Calculated properties

We ran PBEsol ΔSCF on r2SCAN+rVV10 geometries on an O atom (in C3H8AlO2; bonded to H and Al) of the adsorbed product of the step O-AlMe(OiPr)* + H2O → O-Al(OH)(OiPr)* + CH4 (earlier: AlMe2(OiPr) monomer binds at O-H and loses Me as CH4) on amorphous InGaZnO4 bearing 6.9 OH groups per square nanometer (adsorbed at an areal density of 0.86/nm²) (remark: its lab check passed, but had no case like this; one small patch, and a learned potential made the glass; the surface is metastable, as it has a lower form; the product may have lower forms) and found that its O 1s XPS binding energy referred to the vacuum level of the surface before adsorption and calibrated to a single measured peak is 536.59 eV and its ΔEB(O 1s) relative to the substrate line is 1.94 eV. When an O atom (in CH3O; bonded to C, and to 3 Mo of the surface) of reacted SiMe3(OMe) (split into C3H9Si (on O) and CH3O (on Mo)) on Mo(110), with half a layer of O in threefold hollows (2×1) (coverage 0.89 per nm²) is calculated with PBEsol ΔSCF on r2SCAN+rVV10 geometries (remark: its lab check passed, but had no case like this; other products may be lower), the O 1s binding energy (referenced to the Fermi level, calibrated to one measured line) is 532.31 eV. We ran HSE06 ΔSCF on r2SCAN+rVV10 geometries on an O atom (bonded to H and C, and to Ti of the surface) of intact adsorbed MeOH on clean anatase TiO2(101) surface (adsorbed at an areal density of 0.86/nm²) and found that its O 1s XPS binding energy referred to the vacuum level of the surface before adsorption and calibrated to a single measured peak is 539.29 eV and its ΔEB(O 1s) relative to the substrate line is 3.65 eV. When a surface O atom (bonded to H and Si, and to Hf of the adsorbate; donating an H bond to O; level with the adsorbate-free surface's top heavy atom) beside the adsorbed product of the step O-HfCl3* + H2Se → O-HfCl2(SeH)* + HCl (earlier: HfCl4 binds at O-H and loses Cl as HCl) on (101)-oriented α-cristobalite SiO2 with a single-silanol surface concentration of 4.9 × 10¹⁴ cm⁻² (adsorbed at an areal density of 0.61/nm²) is calculated with HSE06 ΔSCF on r2SCAN+rVV10 geometries (remark: its lab check passed, but had no case like this; the product may have lower forms), the O 1s XPS binding energy referred to the vacuum level of the surface before adsorption and calibrated to a single measured peak is 539.44 eV and the ΔEB(O 1s) relative to the substrate line is 1.49 eV. When the mean line of the regular O atoms inside the amorphous Al2O3 in a stack of amorphous HfO2 on amorphous Al2O3 is calculated with r2SCAN ΔSCF on HSE06 geometries (remark: one small model of the interface; the band offset between the layers probably has the wrong sign), the binding energy (BE) of oxygen 1s electrons referred to the top of the valence band of amorphous HfO2, calibrated using one measured line is 529.03 eV. We ran r2SCAN ΔSCF on r2SCAN+rVV10 geometries on an O atom (in C5O5W; bonded to C; one of 3 alike) of reacted W(CO)6 (split into C5O5W (on Co) and CO (on Co)) on pristine cobalt (0001) substrate (adsorbed at an areal density of 1.19/nm²) (remark: its lab check passed, but had no case like this; other products may be lower) and found that its O 1s binding energy (referenced to the Fermi level, calibrated to one measured line) is 532.16 eV. When an O atom (bonded to H and C, and to Ta of the surface) of intact adsorbed EtOH on TaN(100) (cubic, clean, distorted) (adsorbed at an areal density of 0.65/nm²) is calculated with RPBE ΔSCF on r2SCAN+rVV10 geometries (remark: its lab check passed, but had no case like this; the thin slab distorts; the surface is metastable, as it has a lower form; the slab is probably too thin, so it may be 0.4 eV off), the O 1s binding energy (referenced to the Fermi level, calibrated to one measured line) is 534.47 eV. When an O atom (bonded to 3 Hf at 2.00 to 2.12 Å; 4.4 Å into the monoclinic HfO2(010) from the electrode's outer plane) in a stack of TiN(001)/m-HfO2(010)/TiN(001) stack with 7.5 extra O atoms per nm² is calculated with r2SCAN ΔSCF (remark: atoms' shifts narrowly missed their lab check; one small model of the interface; the oxide's binding energies are probably too high), the O 1s binding energy relative to the Fermi level, calibrated to one measured line is 530.36 eV. We ran PBEsol ΔSCF on r2SCAN+rVV10 geometries on an O atom (bonded to C, and to In of the surface; accepting an H bond from O) of intact adsorbed acetylacetone (enol) on bare InP(110) (coverage 0.68 per nm²) (remark: its lab check passed, but had no case like this; less sure, as electrons probably drifted into a level that the hole pulls down) and found that its O 1s XPS binding energy referred to the vacuum level of the surface before adsorption and calibrated to a single measured peak is 537.24 eV. We ran PBEsol ΔSCF on r2SCAN+rVV10 geometries on an O atom (in C5HF6O2; bonded to C; accepting an H bond from O) of reacted hexafluoroacetylacetone (enol) (split into C5HF6O2 (on Hf) and H (on O)) on amorphous HfO2 bearing 6.7 OH groups per square nanometer (adsorbed at an areal density of 0.84/nm²) (remark: its lab check passed, but had no case like this; one small patch, and a learned potential made the glass; other products may be lower) and found that its O 1s XPS binding energy referred to the vacuum level of the surface before adsorption and calibrated to a single measured peak is 536.37 eV and its ΔEB(O 1s) relative to the substrate line is 1.85 eV. When an O atom (bonded to C, and to Si of the surface; O-C 1.31 Å, O-surface Si 1.83 Å) of intact adsorbed Mo(CO)6 on unpassivated silicon (100) in the p(2×2) tilted-dimer structure (adsorbed at an areal density of 0.85/nm²) is calculated with PBEsol ΔSCF on r2SCAN+rVV10 geometries (remark: its lab check passed, but had no case like this; at best metastable, as a reacted form is lower; less sure, as electrons probably drifted into a level that the hole pulls down), the O 1s XPS binding energy referred to the vacuum level of the surface before adsorption and calibrated to a single measured peak is 537.27 eV. We ran r2SCAN ΔSCF on r2SCAN+rVV10 geometries on an O atom (bonded to H and C, and to Ti of the surface) of intact adsorbed CF3COOH on bare TiN(100) (coverage 0.86 per nm²) (remark: its lab check passed, but had no case like this; at best metastable, as a reacted form is lower) and found that its O 1s binding energy (referenced to the Fermi level, calibrated to one measured line) is 533.76 eV.